Calculated properties

Crystal & Space group & Case & Functional & Remark & Result \\
\hline
NbSi2 & P6222, hexagonal & Mn at the Si position & PBEsol on r2SCAN geometries & not checked against measurements & solution energy (against bulk Mn and bulk Si) 1.77 eV \\
unsupported 6-cation-layer slab model of the (100) surface of cubic fluorite CeO2 (Fm-3m) & - & pristine surfaces, ε_biaxial = +2% & HSE06 on r2SCAN+rVV10 geometries & not checked against measurements; the k-mesh can miss a band edge & ionisation energy (mean of both faces) 7.79 eV; electron affinity (mean of both faces) 4.75 eV; calculated band gap (counting any surface states) 3.04 eV \\
gas-phase dissociative electron attachment e⁻ + La(OH)(OiPr)2 → La(OiPr)2 + OH⁻ & - & - & ωB97M-V//ωB97X-D3(BJ) & not checked against measurements & thermochemical threshold energy at 0 K 3.49 eV \\
gaseous Sn(SH)2 & - & name: bis(sulfanyl)tin & G0W0@ωB97X-D3(BJ)//ωB97X-D3(BJ) & not checked against measurements & binding energy of occupied level 2 (counted from the highest, with levels of like energy grouped) 9.5 eV; binding energy of occupied level 3 (counted from the highest, with levels of like energy grouped) 10.4 eV; binding energy of occupied level 4 (counted from the highest, with levels of like energy grouped) 11.0 eV; binding energy of occupied level 5 (counted from the highest, with levels of like energy grouped) 13.4 eV; binding energy of occupied level 6 (counted from the highest, with levels of like energy grouped) 13.5 eV; binding energy of occupied level 7 (counted from the highest, with levels of like energy grouped) 15.5 eV \\
second intermediate in the aqueous cleavage of the Si-N bond of Si(NHSiH3)2(OH)-NHSiH3 (a cluster model of silicon nitride) by HO2⁻ (keeping its O-O bond) & - & 3 further explicit waters, etchant at 1 mol/L, associative path; at this point: adduct & B3LYP-D4/C-PCM & - & Si-N distance (bond to the leaving group) 1.737 Å \\
amorphous In-Ga-Zn-O (In:Ga:Zn = 1:4:1) & - & O atom (bonded to 1 In and 2 Ga; to 1 In and 3 Ga without the defect; 2.10 Å from the defect) at an O vacancy holding two H (charge 0; as two H on metals; the missing O was bonded to 1 In, 1 Ga and 2 Zn; nearest metals Zn at 1.9 Å, Zn at 2.0 Å, In at 2.2 Å, Ga at 2.3 Å and Ga at 3.6 Å) & LAK on r2SCAN geometries & such values missed their lab check; a learned potential made the glass; includes a lasting rearrangement of the glass & quadrupole coupling C_Q of ¹⁷O 5.34 MHz \\
α-cristobalite SiO2(101) with a single-silanol density of 4.9 nm⁻² & - & band of the O-H stretch of weakly hydrogen-bonded OH bonded to Si (one mode per cell) at the reacting site before the step O-SiMe3* + MgCp2 → O-Mg(C5H5)* + Si(C5H5)Me3 (earlier: SiMe3(NMe2) binds at O-H and loses NMe2 as HNMe2), 1.6 nm² supercell & r2SCAN+rVV10 & such values missed their lab check in r2SCAN+rVV10 & harmonic wavenumber 3760 cm-1; harmonic wavenumber with D in place of H 2739 cm-1 \\
Hf-O bond scission in HfF3-OSi(OH)3 (Hf silicate cluster model) by aqueous HF in the presence of H3O⁺ & - & pathway with the new ligand coordinating to the metal first, 3 additional explicit waters, preformed etchant complex at 1 mol/L & PBE0-D3(BJ)/SMD//B3LYP-D4 & this method missed its lab check; includes the metal's uptake of water; the metal may hold too few waters; forms with a further bridge, which can be much lower, were left out & Gibbs energy of the reactant complex relative to the separated reactants (25 °C) -50.9 kJ/mol; Gibbs energy of the first transition state relative to the separated reactants (Hf-F forms and H transfer, 25 °C) -3.4 kJ/mol; Gibbs energy of the intermediate relative to the separated reactants (with the bond whole and a new group other than water on the metal, 25 °C) -60.6 kJ/mol; Gibbs energy of the second transition state relative to the separated reactants (Hf-O breaks, 25 °C) -41.2 kJ/mol; Gibbs energy of the product complex relative to the separated reactants (25 °C) -68.8 kJ/mol \\
V_As near the Al2O3/GaAs(001) interface (Ga-terminated GaAs) & - & 7.6 Å into the GaAs from interface 1, the upper cation-terminated (001) face of GaAs against Al2O3, site bonded to 4 Ga & r2SCAN & one site in one model; the same calculation in HSE06 missed its lab check & effective correlation energy U (charge +2) -0.28 eV; effective correlation energy U (charge +1) 0.96 eV; effective correlation energy U (charge 0) -0.05 eV \\
Rh thermal ALD process [RhCl(PF3)2]2/O3/H2 on Rh(100) & - & doses: 10 Pa for 2 s then 100 Pa for 10 s then 100 Pa for 10 s, with 5 s purges & a mean-field microkinetic model on rev-vdW-DF2 (worse than guessing on published processes) & this model missed its lab check; saturation is unsure, as dense layers rebuild the surface; the film may be impure; by-products leave only because the model's crowding weakens their binding & lowest temperature of the ALD window (scanned from 50 to 400 °C) 50 °C; highest temperature of the ALD window (scanned from 50 to 400 °C) 400 °C \\
CH3 adsorbed on Ru(10-15) with a precoverage of 5.9 C2H5 nm⁻² & - & 1.35 nm² surface supercell & optB88-vdW//rev-vdW-DF2 & the same calculation in rev-vdW-DF2 missed its lab check on clean surfaces; the layer rearranges into a higher form than its reference, and a lower one may exist; the layer has a lower arrangement that the search missed; the search may have missed a lower arrangement of the layer & adsorption energy (negative if bound) -1.70 eV; change in adsorption energy from the clean surface (positive if weaker) 0.85 eV \\
β-Si3N4(0001) with 6.0 NH2 and 6.0 NH per nm² & - & etch step (*N)GeF3 + HF(g) → *NH + GeF4(g) (HF breaking the last Ge-N back bond; once the site has reacted with 2 HF; Ge in place of the reacting Si atom; the site also has a dative bond to *NH; the site also has a dative bond to *NH2), 1.50 nm² cell & r2SCAN+rVV10 & not checked against measurements; other bonds change too; the by-product is still bonded; the reference surface relaxed to a lower form & reaction energy (from the separated reactants to the adsorbed products, before desorption) -0.96 eV; desorption energy of the gaseous product 1.64 eV \\